monoclinic Cs5F4Br (C2/m, no. 12); AM05; heat of formation -2.7 eV atom⁻¹
orthorhombic SrSn3Se4 (Cmmm, no. 65); HSE06; heat of formation -0.8 eV atom⁻¹